DFT results

When amorphous indium zinc oxide (5:1 In:Zn) with one O replaced by F (O site with d(O–Zn) = 2.07 Å and d(O–In) = 2.16, 2.19, 2.33 Å in the defect-free cell) is calculated with HISS (remark: a learned potential made the glass; not checked against measurements; one site in one model; includes a lasting rearrangement of the glass), the Fermi level, counted upwards from the conduction band minimum, at which the ion takes two electrons and parts into a neutral O vacancy and a distant ion (charge +1) is 1.23 eV. We ran ωB97M-V/SMD//B3LYP-D4 on the second intermediate in the aqueous oxidation of the Si-Ge bond of SiH2(OH)-GeH3 (a cluster model of SiGe) by peracetic acid with HF (3 further explicit waters, etchant at 1 mol/L, its parts already together, multistep oxidation; at this point: adduct) and found that its Si–Ge(leaving group) Wiberg bond index is 0.74, its net atomic charge of the silicon centre from intrinsic atomic orbitals is 1.05 e, its IAO charge q(Ge) of the leaving atom is 0.08 e and its Wiberg bond index of the newly formed Si–F bond is 0.47. When the gas-phase dissociative ionization e⁻ + Ti(OMe)4(NHMe2) → Ti(OMe)4 + HNMe2⁺ + 2 e⁻ is calculated with B2GP-PLYP-D3(BJ)//ωB97X-D3(BJ) (remark: not checked against measurements), the thermochemical onset at 0 K is 8.81 eV. When a Hf atom (bonded to 1 H at 1.90 Å and 7 O at 2.02 to 2.54 Å; bonded to the added H; 0.8 Å into the orthorhombic Hf0.5Zr0.5O2 from the interface) at an O vacancy with added 2 H (charge 0; 0.9 Å into the orthorhombic Hf0.5Zr0.5O2 from the interface) in a stack of o-phase Hf0.5Zr0.5O2(100) on an amorphous SiO2 layer is calculated with PBEsol ΔSCF on HSE06 geometries (remark: atoms' shifts narrowly missed their lab check; one small model of the interface; the alloy is an ordered stand-in; the frozen core made Hf's shifts 21% too large in test molecules), the ΔBE Hf 4f vs. the mean reference line in pristine orthorhombic Hf0.5Zr0.5O2 is 0.30 eV, the initial-state part of the Hf 4f shift relative to the mean line inside the orthorhombic Hf0.5Zr0.5O2 without the defect is 0.27 eV and the screening part of the Hf 4f XPS chemical shift, measured from the mean line position within the orthorhombic Hf0.5Zr0.5O2 with the defect absent is 0.03 eV.